With r2SCAN+D3(BJ)-ATM, we obtain for SrCaTi2F12 [R-3m] (remark: doubtful: the cell and its end members may not have kept one structure) a mixing enthalpy with respect to R$\bar{3}$m SrTiF$_6$ and R$\bar{3}$m CaTiF$_6$ of -2.347 meV/atom.